Calculated properties

Formula, Method, Remark, Result
platinum (001) deposited on Ti-terminated lead titanate (100) (tetragonal perovskite type), r²SCAN+rVV10 with HSE06 band edges, -, ΦBn 1.43 eV
lithium/boron phosphide (001), r²SCAN with HSE06 band edges, this method failed a lab check: a barrier's change between two contacts on one III–V crystal; this method failed a lab check: a barrier's change between two nitrides or other such compounds on Si or Ge, ΦBn 0.718 eV; ΦBp 1.23 eV
"Cmcm ZrSi2(001) on Fm-3m GeTe(100), fit 4", r²SCAN+rVV10, this method failed a lab check: work of separation, ideal work of separation 1.13 J/m²
film of Fm-3m cesium fluoride (110) on Ibam Ba₂ZnSb₂ (010), r²SCAN+rVV10 with HSE06 band edges, -, Ev(CsF) - Ev(Ba₂ZnSb₂) -6.08 eV; Ec(CsF) - Ec(Ba₂ZnSb₂) 0.651 eV
I-4 ZnGa2S4(100) on I-42d CuInS2(103), r²SCAN+rVV10, -, ideal work of separation 0.648 J/m²; shortest nearest-neighbor distance across the interface 2.21 Å; potential step due to the interface dipole 0.635 eV
"P63/mmc TiSe(10-10) on P63/mmc Ru(0001), fit 2", r²SCAN+rVV10, -, ideal work of separation 2.84 J/m²; shortest nearest-neighbor distance across the interface 2.32 Å; ΔΦ (TiSe relative to Ru) -1.15 eV
Pm-3m MgAu (110)/Fm-3m calcium oxide (100) interface, r²SCAN+rVV10, -, shortest nearest-neighbor distance across the interface 2.20 Å; potential step due to the interface dipole 2.30 eV
P-3m1 Co₂AlSi₂ (01-11)/Fm-3m magnesium oxide (100) interface, r²SCAN+rVV10, this method failed a lab check: work of separation, ideal work of separation 0.965 J/m²